First-principles data

Q: What does HSE give for BeZnSe2 (beryllium zinc selenide) [I-42d]?
A: The calculated minimum direct band gap is 3.618 eV.

Task: estimate the SCAN result for LuSH [P-6m2].
Answer: calculated minimum direct band gap 2.331 eV

Task: estimate the HSE result for AuAlS2 (gold aluminum sulfide) [P2/c] (under uniaxial strain of +1.5% in the [001] direction).
Answer: calculated minimum direct band gap 2.337 eV, elastic strain energy 1.528 meV/atom and uniaxial stress (tension positive) 1.715 GPa

Q: What does HSE give for LuZnPO [R-3m]?
A: The calculated minimum direct band gap is 1.834 eV.